Computed values

[ωB97M-V/SMD//B3LYP-D4] the intermediate in the aqueous cleavage of the Si-O bond of Si(OSiH3)(OH)2-OSiH3 (a cluster model of SiO2) by water (helped by NH3), 3 further explicit waters, etchant at 1 mol/L, associative path; at this point: adduct: Wiberg bond index of the Si–O bond to the leaving group = 0.50, intrinsic atomic orbital partial charge on the central silicon atom = 1.85 e, IAO charge q(O) of the leaving atom = -1.02 e
[DFT (PBEsol)] wurtzite AlN alloyed with Sc at 25% of the cation sites, (0001) thin film, +1% epitaxial strain, one Al₃₆Sc₁₂N₄₈ SQS supercell, lowest unconstrained path found for ferroelectric switching of 48 f.u. (remark: not checked against measurements): ferroelectric switching barrier = 67.4 meV per formula unit
[RPBE on rescaled PBEsol geometries] Co (space group #194), suspended (101̄0)-oriented film, 1.06 nm in thickness,, conduction along [12̄10] at 300 K, 10 layers of atoms, each face ending in Co and cut 0.71 Å above the layer beneath (remark: not checked against measurements): ballistic conductance divided by width (G_b/W) = 16.3 G₀/nm, ballistic conductance per unit cross-sectional area = 1.16 ×10¹⁵ S/m², area-normalized ballistic conductance relative to bulk = 1.09, bulk-normalized conductivity (CRTA, same τ as bulk) = 1.11, ratio of majority-spin to total ballistic conductance = 46 %
[transition-state theory on optB88-vdW//r2SCAN+rVV10] bare Mo(110), reaction [O]* + MoCl5 → Cl* + [O]MoCl4 at a full inhibitor layer of butanoic acid (bound by nPrCOOH → C4H7O* + O* + ½ H2; 3.9 per nm²), 1.54 nm² cell, gas at 10 Pa (remark: not checked against measurements; the adsorbed precursor is ionized, so this holds only at about one per cell; with estimated vibrations): log10 of the net rate per site in s⁻¹ at 250 °C, ignoring competing reactions = 1.6, log10 of the net rate per site in s⁻¹ at 400 °C, ignoring competing reactions = 1.0, log10 of the net rate per site in s⁻¹ at 550 °C, ignoring competing reactions = 0.7
[ωB97M-V//ωB97X-D3(BJ)] gas-phase dissociative electron attachment e⁻ + GeH3(iPr) → GeH2(iPr) + H⁻ (remark: not checked against measurements): thermodynamic threshold energy at 0 K = 2.80 eV
[DFT (PBEsol)] the 180° domain wall on (010) in polar orthorhombic (Pca21) HfO2, with the tetragonal pattern kept and the polar layers in register, strained across the polar axis by -3% along a and 0% along b (remark: not checked against measurements): wall energy = 411 mJ/m², barrier for the whole wall to move one step, with oxygen staying in its cation tetrahedron = 44.0 mJ/m², ΔP across the wall (O staying in its cation tetrahedron) = 117.0 μC/cm2
[DD-RSH-CAM] tetragonal TiPbO₃ (space group #99), Ru_Pb defect: distance between Ru and its nearest neighbor O in the +4 charge state = 1.58 Å, Ru dopant offset from the lattice site at q = +4 = 0.79 Å, distance between Ru and its nearest neighbor O in the +1 charge state = 1.93 Å, Ru dopant offset from the lattice site at q = +1 = 1.14 Å, distance between Ru and its nearest neighbor O in the 0 charge state = 2.01 Å, Ru dopant offset from the lattice site at q = 0 = 1.19 Å
[PBEsol on HSE06 geometries] model structure 3 for the SiO₂-on-Si(001) system, regular Si-Si bond with added 2 F (charge 0; 0.6 Å into the Si from the interface; nearest its centre are Si at 1.3 Å, O at 1.6 Å and O at 1.6 Å) in a stack (remark: atoms' shifts narrowly missed their lab check; one small model of the interface; atoms move off their sites): initial-state O 1s BE shift due to the defect for the atom with the higher of 2 distinct values 4.1 Å from its center = 0.05 eV, defect-induced initial-state O 1s core-level shift for one atom 4.3 Å from the defect center = -0.06 eV, change in Si 2p binding energy on introducing the defect (initial-state model, single atom, lower in value of 2 kinds of site 4.3 Å from the defect centre) = -0.03 eV, initial-state Si 2p BE shift due to the defect for the atom with the higher of 2 distinct values 4.3 Å from its center = 0.18 eV, defect-induced initial-state Si 2p core-level shift for one atom 4.7 Å from the defect center = 0.01 eV, defect-induced initial-state O 1s core-level shift for one atom 4.8 Å from the defect center = -0.20 eV